First-principles data

According to PBE, a (001) slab of karrooite (MgTi$_2$O$_5$) (No. 63) (5.1 Å thick) has an electron affinity of 3.30 eV.
According to PBEsol, the (001) scheelite ZrGeO$_4$ surface (5.3 Å thick) has an electron affinity of 3.70 eV.
At the PBEsol level, the (110) surface of Li3Cl2I (I4/mmm) (11.0 Å film) shows an electron affinity of 1.51 eV.
According to HSE06@PBE, the (11$\bar{2}$0) Al$_2$AsSb surface (No. 160) (6.3 Å thick) has an electron affinity of 4.73 eV.
According to PBE+D3(BJ), a two-dimensional crystal of Ga$_2$SeS (No. 164) (4 layers thick) has an electron affinity of 4.12 eV.
At the HSE06@PBE level, a (0001) film of CaMg2Sb2 (about 8 Å thick, with Cd for the outermost Mg) shows an electron affinity of 2.94 eV.
At the r2SCAN level, the (001) alpha-MgH$_2$ surface (No. 136) (4.5 Å thick) shows an electron affinity of 1.55 eV.
At the PBE0@PBE level, a two-dimensional crystal of InS (No. 187) (1-layer) shows an electron affinity of 3.88 eV.